Simulation summary

| Compound | Space group | Case | Method | Remark | Result |
|---|---|---|---|---|---|
| a single Mo adatom on bare GaAs(110) | - | - | r²SCAN+rVV10 | it lies within the top layers, so is no ordinary adatom; functionals disagree on its spin | distance to the nearest Ga atom (at its lowest site) 2.50 Å; height above the clean surface's outermost atom (at its lowest site) -0.36 Å; Bader charge (at its lowest site) 0.62 e; magnitude of its Hirshfeld spin moment (at its lowest site) 2.83 μB |
| H/Ge(111) at a coverage of one H on every top-layer Ge atom | - | etch step (*Ge)3GeH + H2O(g) + H2O(g) → (*Ge)3Ge(OH) + H2(g) + H2O(g) (H2O replacing H, with a second H2O as the proton's relay), 1.25 nm² slab model | rev-vdW-DF2//r²SCAN+rVV10 | not checked against measurements | co-adsorption energy of both molecules before reaction (negative if bound) -0.48 eV; reaction energy (from the separated reactants to the separated products) -0.07 eV; reaction energy (from the separated reactants to the adsorbed products, before desorption) -0.45 eV; desorption energy of both gaseous products 0.38 eV |
| bare NiAl(110) | - | S atom (bonded to 2 Ni and 2 Al of the surface) of reacted COS (split into CO (on Ni) and S (on Al and Ni)), coverage 1.08 per nm² | r²SCAN+rVV10 | other products may be lower | shortest bond length S-Ni (to the surface) 2.25 Å; longest bond length S-Ni (to the surface) 2.26 Å; shortest bond length S-Al (to the surface) 2.40 Å; longest bond length S-Al (to the surface) 2.47 Å; height above the adsorbate-free surface's top heavy atom 1.4 Å |
| gas-phase dissociation SnCl4(SMe2) → SnCl3(SMe2) + Cl | - | - | ωB97M-V//ωB97X-D3(BJ) | not checked against measurements | bond dissociation energy at 0 K 3.42 eV |
| Cu | #225 | O interstitial at the 60° 1/2⟨110⟩ dislocation, Burgers vector b = 1/2⟨110⟩, ξ = ⟨110⟩, glide on (111), linear defect density of 1 per 7.6 Å | RPBE on PBEsol geometries | the same calculation in r2SCAN missed its lab check | binding energy to the dislocation (positive if they attract) 0.52 eV |
| H2-adsorbed hydroxylated bixbyite In2O3 (111) surface, 3.4 bridging OH groups/nm² | - | molecularly adsorbed at 0.56 per nm² | RPBE-D3//r²SCAN+rVV10 | not checked against measurements | adsorption energy (negative if bound) -0.08 eV |
| wurtzite AlN with Nd on 25% of the cation sites | - | stress-free, one quasi-random Al36Nd12N48 cell, uniform polarization reversal through the layered hexagonal structure | r²SCAN+rVV10 | - | mean travel of the anions relative to the cations 1.198 Å; effective charge of an anion over its travel -2.96 e |
| NaAu2 | #227 | r2SCAN-relaxed structure | LAK + Boltzmann transport with a constant mean free path | the same calculation in r2SCAN missed its lab check | apparent carrier density from the size of the mean Hall coefficient at 295 K 4.00 ×10²² cm⁻³; Hall mobility at 295 K per nm of mean free path 1.04 cm²/(V s) |
| loss of one H atom from adsorbed CHCHCHCHCH to the Ni(111) surface, leaving CHCHCCHCH* and H* | - | - | optB88-vdW//rev-vdW-DF2 | the same calculation in rev-vdW-DF2 missed its lab check | activation barrier from the adsorbed reactant 0.39 eV |
| adsorbed SiH2Br2 on the silicon-terminated (210) surface of HfSi (indexed with b < c < a) | - | - | RPBE//rev-vdW-DF2 | the same calculation in rev-vdW-DF2 missed its lab check; some starts fell apart, so it may be short-lived | adsorption energy (negative if bound) -0.88 eV; formation energy (against HBr(g), SiH4(g) and H2(g)) -2.26 eV |
| (O2)_i in amorphous In–Ga–Zn–O (In:Ga:Zn = 5:1:6) | - | at a site beside a void where it rests at charge 0 as a triplet O2 molecule, with O bonded to In at 2.64 Å, and O bonded to Zn at 2.29 Å, Zn at 2.38 Å | HISS | a learned potential made the glass; not checked against measurements, and a related check on crystals missed; one site in one model; includes a lasting rearrangement of the glass | transition level below conduction band (0/-2) 1.36 eV; transition level below conduction band (0/-1) 1.37 eV; transition level below conduction band (-1/-2) 1.34 eV |
| cubic BP | - | Ni interstitial defect | r2SCAN meta-GGA | - | Bader charge of the Ni atom (defect charge 0) 0.20 e |